DFT results

HSE06 hybrid DFT predicts that the (110) Al2AgV surface (P4/mmm, tetragonal) (film 9.7 angstroms in thickness) has a work function φ of 4.45 eV.
r2SCAN meta-GGA predicts that PtRh3V2 (Cmmm, orthorhombic) has an atomic volume of 13.7 Å3/atom.
DFT (PBEsol) predicts that the (010) AuFeSb4 surface (P21/c, monoclinic) (film 6.4 angstroms in thickness) has a γ_surf of 0.69 J m-2.
r2SCAN meta-GGA predicts that perovskite YTiO3 (Pnma) has a mean density of states in a window of roughly ±0.4 eV centred on E_F of 0.195 states/eV per atom, a spin polarization around the Fermi energy of 98.58 % and a maximum spin magnetic moment on a single atom of 0.713 μ_B. In experiments on it, the ordered moment is 0.77 μB (powder, for Ti, low temperature, neutron diffraction).